Fe$_{4}$Hf$_{3}$Sc (space group R$\bar{3}$m) was studied in DFT (r2SCAN), where its compression modulus equals 171 GPa. AgF$_{6}$InPd (space group P4$_{2}$nm) was studied in DFT (r2SCAN), where its m$_{n}$* parallel to the (001) plane equals 32 mₑ and its electron effective mass m$_{e}$* along the c direction equals 19 mₑ. Within DFT (r2SCAN), PSe$_{3}$Si$_{2}$Y$_{6}$ (space group C2/m) is found to have a mean net atomic charge of Y from Bader analysis of 1.77 e, a mean net atomic charge of Si from Bader analysis of -2.11 e, a mean net atomic charge of P from Bader analysis of -1.97 e and a mean net atomic charge of Se from Bader analysis of -1.48 e. Ag$_{3}$Au$_{2}$La$_{4}$ (space group P$\bar{3}$m1) was studied in DFT (r2SCAN), where its maximum ρλ over the transport axes equals 26.2 ×10⁻¹⁶ Ω m². Nd$_{2}$Te$_{6}$Tl$_{3}$Y (space group C2/m) was studied in r²SCAN+rVV10, where its heat of formation equals -1.25 eV/atom. Within r²SCAN+U, copper molybdate (CuMoO$_{4}$) (space group P$\bar{1}$) is found to have a number of 3d electrons per copper atom in filled states of 9.2, a band center ε_3d − E$_{VBM}$ of occupied Cu states of -3.22 eV, a number of 4d electrons per molybdenum atom in filled states of 3.3, a band center ε_4d − E$_{VBM}$ of occupied Mo states of -4.17 eV, a number of 2p electrons per oxygen atom in filled states of 4.8 and a band center ε_2p − E$_{VBM}$ of occupied O states of -2.67 eV. Within DFT (r2SCAN), GeHfPd (space group P2$_{1}$/m) is found to have a N(E$_{F}$) of 0.21 per eV per atom. Cl$_{6}$MoPb (space group C2/c) was studied in r²SCAN+U+rVV10, where its E$_{hull}$ equals 1 meV atom⁻¹, its theoretical density equals 4.18 g cm⁻³ and its formation enthalpy with spin-orbit coupling equals -1.143 eV/atom. Within r²SCAN+U, 9R-barium manganite (space group R$\bar{3}$m) is found to have a valence-band hole effective mass within the ab plane of 3.1 mₑ and an effective hole mass along the crystallographic c axis of 3.4 mₑ. Within hybrid DFT (HSE06), WTe3O12 (space group P2) is found to have a computed direct gap E$_{g}$^dir of 3.58 eV, a computed fundamental gap including spin–orbit effects of 3.52 eV and a computed smallest same-k valence-to-conduction gap with SOC of 3.58 eV. Cr$_{4}$PtW (space group F$\bar{4}$3m) was studied in DFT (r2SCAN), where its tungsten 5d density of states at the Fermi energy per eV per tungsten atom equals 1.29, its chromium 3d density of states at the Fermi energy per eV per chromium atom equals 1.04 and its platinum 5d density of states at the Fermi energy per eV per platinum atom equals 0.75. Bi(HF)(BF4)2F (space group P21/m) was studied in r²SCAN+rVV10, where its E$_{hull}$ equals 0.0 meV atom⁻¹, its atomization energy per atom equals 4.65 eV/atom, its theoretical density equals 4.30 g cm⁻³ and its formation enthalpy with spin-orbit coupling equals -2.724 eV/atom. Within DFT (r2SCAN), AgIn (space group P21/m) is found to have an elastic stiffness C46 of 7.1 GPa. CsAgTeS3 (space group P21/c) was studied in r²SCAN+rVV10, where its heat of formation equals -0.53 eV/atom. PtRhW$_{2}$ (space group Pmm2) was studied in DFT (r2SCAN), where its C$_{abs}$/V of a small sphere in water (400–700 nm) equals 8.2 μm²/μm³ and its C$_{abs}$/V of a small sphere in water (700–1350 nm) equals 4.4 μm²/μm³. Within r²SCAN+rVV10, TlHg2TcF6 (space group P21/m) is found to have a Tc–F nearest-neighbor distance of 1.93 Å, a Tl–F nearest-neighbor distance of 2.36 Å and a Hg–F nearest-neighbor distance of 2.65 Å.